Computed values

## organosilicate glass (SiCOH) with CH3/Si = 1/3 (Si30C10O55H30 model), reaction Si-CH3 + HBr → Si-Br + CH4 of one molecule with one Si-CH3 bond, representative scissile bond of 1.83 Å, attacked Si center bearing 3 O and 1 C, departing C bearing 3 H and 1 Si, angled 109°, 111° and 112° from that bond
PBE0-D3(BJ) on r2SCAN+rVV10 geometries results
remark: the same calculation in r2SCAN+rVV10 missed its lab check on reaction energies; the glass is a bond-switching model
E(reacted glass) + E(gas-phase by-product) − E(pristine glass) − E(gas-phase reactant): -0.91 eV

## sapphire (Al2O3), H substitutional on O, -2 charge state, spin 1/2, H relaxed to an interstitial-like position next to its vacated site
r2SCAN meta-GGA results
d(H–Al) for the 4th closest Al atom among the neighbours of H and of its initial site: 2.96 Å
stretching constant k(H–Al) for the 4th nearest Al among atoms neighboring H or its starting site: 0.3 eV/Å²